Computed values

With r2SCAN, we obtain for BaSrV4Mo2O16 [C2/m] (remark: doubtful: the cell and its end members may not have kept one structure) a mixing enthalpy with respect to P3̄m1 BaV₂MoO₈ and P3̄m1 SrV₂MoO₈ of 1.072 meV/atom.